Zr2SC MAX phase was studied in GGA-PBEsol, where its density of states within about 0.2 eV of the Fermi energy equals 0.193 states/eV per atom.

Rb2KAlF6 (space group Fm-3m) was studied in GGA-PBEsol, where its formation energy from the elements equals -3.18 eV atom⁻¹.

AuAlTi2O6 (space group Pmm2) was studied in GGA-PBE, where its calculated minimum direct band gap equals 1.422 eV.

SrHfZn6Ge3 (space group P-6) ((0001) biaxial strain, ε = +0.8%) was studied in GGA-PBEsol, where its unit-cell parameter a equals 7.532 Å, its c-axis lattice parameter equals 3.950 Å, its calculated density equals 7.496 g/cm3, its average nearest-neighbour interatomic distance equals 2.617 Å, its d_min(Zn–first shell) equals 2.520 Å and its distance from zinc to the furthest atom in its first coordination sphere equals 2.983 Å.

Within Tersoff (force field), GeSi5 (space group P3m1) (-2% uniaxial strain along [0001]) is found to have a cell volume per atom of 20.2 Å3/atom.

Within GGA-PBEsol, NbSi3C3Sn (space group Cm) (on the lattice of GeSi3C3Sn) is found to have a calculated Eg of 0.00 eV.

FeCo2Se4 (space group C2/m) was studied in GGA-PBE, where its magnetic moment equals 0.33 μB per atom.

Within LDA, fluorite cadmium difluoride ((111) biaxial strain, ε = +0.8%) is found to have a calculated Eg of 2.95 eV. Measurements on unstrained CdF2 (cubic fluorite, Fm-3m) find a band gap of 8.0 eV.